DFT results

WMoSSe3 [Pmn21], -0.5% biaxial strain in the (010) plane / GFN1-xTB (tight binding) / direction-averaged hole mass m_h (harmonic mean) 1.205 m_0
WMo3S3Se5 [#156], +2.4% (0001) biaxial strain, out-of-plane dimension fixed / PBE+D3(BJ) / direction-averaged hole mass m_h (harmonic mean) 0.835 m_0 / strain energy E_s 15.62 meV/atom / mean in-plane stress σ_∥ (positive = tensile) 5.457 GPa
CuGaCl4 [#65], 4 GPa / PBEsol+D3 (remark: doubtful) / direction-averaged hole mass m_h (harmonic mean) 1.864 m_0
TiO2 [Fd-3m] / rev-vdW-DF2 (remark: doubtful) / direction-averaged hole mass m_h (harmonic mean) 1.306 m_0 [experiment: TiO2 (anatase, I41/amd): hole mass 0.8 m_e]
Pb2ZrTiO6 [#123] / RPBE / direction-averaged hole mass m_h (harmonic mean) 1.740 m_0
BaSrScTaO6 [#131] / PW91 (remark: doubtful) / direction-averaged hole mass m_h (harmonic mean) 1.270 m_0
BaPbZr2O6 [#123], [110] axis strained by +3%, remaining dimensions unchanged / PBE (remark: doubtful) / direction-averaged hole mass m_h (harmonic mean) 1.503 m_0
Li2Ga2SiGe3O12 [#1], constrained to the Li2Al2SiGe3O12 lattice / RPBE (remark: doubtful) / direction-averaged hole mass m_h (harmonic mean) 4.018 m_0
YSc2Ga2N5 [#44], constrained to the YSc2In2N5 lattice / LDA / direction-averaged hole mass m_h (harmonic mean) 0.487 m_0
MgZnO2 [#115], +2.4% (001) biaxial strain, out-of-plane dimension fixed / PBE / direction-averaged hole mass m_h (harmonic mean) 0.795 m_0 / strain energy E_s 10.97 meV/atom / mean in-plane stress σ_∥ (positive = tensile) 5.691 GPa
K3TaO8 [#121], +1.5% (001) biaxial strain, out-of-plane dimension fixed / WC / direction-averaged hole mass m_h (harmonic mean) 3.917 m_0
AgLiTa2O6 [#65] / SCAN / direction-averaged hole mass m_h (harmonic mean) 0.977 m_0
MgZn2O3 [#156], -1% uniaxial strain parallel to [1-100] / PBEsol / direction-averaged hole mass m_h (harmonic mean) 0.797 m_0 / strain energy E_s 0.483 meV/atom / longitudinal stress in uniaxial tension (+) or compression (−) -1.209 GPa
SrAl2HfO6 [#44], constrained to the BaAl2HfO6 lattice / PW91 / direction-averaged hole mass m_h (harmonic mean) 1.171 m_0
Ga2SeS [#186], -1% uniaxial strain parallel to [1-100] / PBE+D3(BJ) / direction-averaged hole mass m_h (harmonic mean) 0.330 m_0 / strain energy E_s 0.759 meV/atom / longitudinal stress in uniaxial tension (+) or compression (−) -0.935 GPa
Sr2ZrSnO6 [#87], +2.25% (001) biaxial strain, out-of-plane dimension fixed / rSCAN (remark: doubtful) / direction-averaged hole mass m_h (harmonic mean) 2.119 m_0